Task: estimate the r2SCAN+rVV10 result for Zn5Mn2Sb (space group I4mm) (remark: not the ground state).
Answer: magnetization M 0.00 Bohr magnetons per atom

Task: estimate the DFT (LDA) result for ordered MnAl$_{0.5}$Ga$_{0.5}$ (space group No. 123) (remark: doubtful: it relaxed to a cell whose proportions differ from the given one's by over 8%).
Answer: magnetization M 1.07 Bohr magnetons per atom

Task: estimate the DFT-r2SCAN result for MnCoGe (space group No. 194) (-1.5% uniaxial deformation along [11$\bar{2}$0]).
Answer: magnetization M 1.45 Bohr magnetons per atom
In experiments on unstrained MnCoGe (Ni2In type, P63/mmc), the saturation moment per atom is 0.92 μB.

Q: What does r2SCAN+D3(BJ) give for V$_{2}$WMoS$_{8}$ (space group No. 44)?
A: The magnetization M is 0.16 Bohr magnetons per atom.

Q: What does mBEEF give for ScTiTa2O8 (space group P2) (on the lattice of LuScTa2O8)?
A: The magnetization M is 0.08 Bohr magnetons per atom.

Task: estimate the DFT-r2SCAN result for Mn$_{4}$CuPdNi$_{2}$ (space group No. 65) (at p = 10 GPa).
Answer: magnetization M 1.96 Bohr magnetons per atom

Task: estimate the DFT-PBEsol result for CrGeO$_{4}$ (space group No. 113) (in the MoGeO$_{4}$ lattice).
Answer: magnetization M 0.33 Bohr magnetons per atom

Q: What does DFT-r2SCAN give for NbCo$_{2}$Pb (space group No. 225) (in the NbCo$_{2}$Sn lattice)?
A: The magnetization M is 0.75 Bohr magnetons per atom.

Q: What does DFT (LDA) give for Sr3HfFe2O9 (space group P4/mmm)?
A: The magnetization M is 0.45 Bohr magnetons per atom.

Q: What does DFT-PBEsol give for B2 plutonium selenide?
A: The magnetization M is 2.97 Bohr magnetons per atom.

Task: estimate the DFT-PBEsol result for Fe$_{4}$ZnGa$_{3}$ (space group No. 166) (-2.4% strain along the [1$\bar{1}$00] axis, no transverse cell relaxation).
Answer: magnetization M 0.49 Bohr magnetons per atom

Q: What does rMS-RPBEl give for HfFePd6 (space group P4/mmm)?
A: The magnetization M is 0.57 Bohr magnetons per atom.